{"formula": "cubic perovskite BaNbO3", "measured": "a = 4.093 Å (perovskite, second of two samples, powder diffraction)", "xc": "GGA-PBE", "unit-cell edge length a [Å]": 4.121, "density [g/cm³]": 6.602, "average nearest-neighbor distance ⟨dNN⟩ [Å]": 2.231, "minimum first-shell distance around O [Å]": 2.060, "longest O–neighbour distance in the first coordination sphere [Å]": 2.060}
{"formula": "Li4Ti5Mn3O16", "sg": "No. 8", "xc": "PBE+U", "unit-cell edge length a [Å]": 10.59, "b lattice parameter [Å]": 5.873, "lattice parameter c [Å]": 9.658, "∠(a, c) of the conventional cell [deg]": 92.10}